solution-phase reaction Si(CH₃)₂(OSiH₃)(CH₂CH₂CF₃) + H₂O → Si(OH)(CH₃)₂(CH₂CH₂CF₃) + SiH₃(OH) (solvent: water), undissociated molecules at 1 mol/L in pure water, no explicit solvent
functional: ωB97M-V/C-PCM//B3LYP-D4
remark: checked against only a few measurements
G(products) − G(reactants) at 25 °C: 9.5 kJ mol⁻¹

AlN(10-10) surface with every topmost Al capped by one NH₂ and every topmost N by one H, C atom (in CH6AlN2; bonded to 3 H and Al) of the adsorbed product of the step N-AlMe2* + N2H4 → N-AlMe(NHNH2)* + CH4 (earlier: AlMe3 monomer binds at N-H and loses Me as CH4), coverage 1.08 per nm²
functional: PBEsol ΔSCF on r²SCAN+rVV10 geometries
remark: its lab check passed, but had no case like this; the product may have lower forms
C 1s BE (vs. E_vac of the adsorbate-free surface, one-point calibration to experiment): 287.87 eV

the reactant complex of the gas-phase protolysis NbBr5 + CH3CH(CH3)OH → Nb(CH3CH(CH3)O)Br4 + HBr, singlet
functional: PBE0-D3(BJ)//ωB97X-D3(BJ)
remark: not checked against measurements
enthalpy at 298 K with respect to the infinitely separated reactants: -79.7 kJ mol⁻¹

beta-Si₃N₄, carbon–silicon defect pair (C_N–Si_N), charge -1, spin 1/2, on the N site with 3 Si at a mean 1.73 Å and the N site with 3 Si at a mean 1.73 Å, about C1 symmetry, nucleus: C with 4 Si at 1.82 to 1.95 Å, part of the defect, 3.37 Å from the atom with the most spin
functional: PBEsol on HSE06 geometries
remark: this charge is never the stable one
isotropic ¹³C hyperfine coupling constant: 63.2 MHz
b(¹³C) (where A∥ = a + 2b): 4.96 MHz
net unpaired spin inside the atomic Voronoi polyhedron: 0.071 electrons

amorphous HfO2 with 6.7 OH per nm², band of the O-H stretch of hydrogen-bonded OH bonded to two Hf (the higher in wavenumber of 2 such; one mode per cell) at the reacting site after the step O-HfCl3* + H2O → O-HfCl2(OH)* + HCl (earlier: HfCl4 binds at O-H and loses Cl as HCl), 1.2 nm² cell
functional: r²SCAN+rVV10
remark: such values missed their lab check in r2SCAN+rVV10; one small patch, and a learned potential made the glass; the product may have lower forms
wave number (harmonic): 3601 1/cm
harmonic wavenumber ν̃ of the deuterated analogue (D instead of H): 2621 1/cm

the gas-phase protolysis Mo(CH2CHCH2)Cp(CO)2 + H2O2 → Mo(OOH)Cp(CO)2 + CH3CHCH2
functional: PW6B95-D3(BJ)//ωB97X-D3(BJ)
remark: the same calculation in ωB97M-V missed its lab check on transition metals' reaction enthalpies
ΔH of reaction at 298 K: 26.9 kJ mol⁻¹

reaction (CH3)2NNH2* → N(CH3)2* + NH2* on Ir(111) precovered with 1.9 (MeCp) per nm², 1.61 nm² cell
functional: harmonic transition-state theory on RPBE//rev-vdW-DF2
remark: any barrier to entering the layer is left out; may be too fast, as any rise to the separated fragments isn't counted
log10(reaction probability per collision from the gas) at 300 °C, site blocking by the layer ignored: -10.9

the reaction Al(CH3)2Cl* → Al(CH3)2* + Cl* on Al-terminated NiAl(100)
functional: r²SCAN+rVV10//rev-vdW-DF2
remark: this method puts whole depositions too far uphill
ΔE_rxn (species adsorbed separately): -0.22 eV